First-principles data

At the r²SCAN+rVV10 level, tetrakis(dimethylamido)hafnium adsorbed on a full inhibitor layer of 1,2-ethanedithiol (bound by ethanedithiol → C2H4* + 2 S* + H2; 2.0 per nm²) on bare W(110) (1.48 nm² cell) (remark: the inhibitors move aside, over an unknown barrier) shows a shortest distance from the molecule's Hf to an inhibitor's S of 3.00 Å, a height of the precursor's Hf above the undisturbed layer's top heavy atom of 2.8 Å and a net Bader charge of the adsorbed molecule of 0.13 e.
At the r²SCAN+rVV10 level, tetrakis(dimethylamido)hafnium adsorbed on a full inhibitor layer of butanethiol (bound by BuSH + OH* → C4H9S* + H2O; 2.7 per nm²), less one molecule per cell, on a-TiO2 with an OH site density of 4.1 sites/nm² (supercell area of 1.46 nm²) (remark: one patch of a glass that a learned potential made) shows a shortest distance from the molecule's Hf to an inhibitor's S of 2.71 Å, a shortest distance from the molecule's N to the surface's Ti of 2.13 Å, a height of the precursor's Hf above the undisturbed layer's top heavy atom of 0.6 Å and a net Bader charge of the adsorbed molecule of 0.15 e.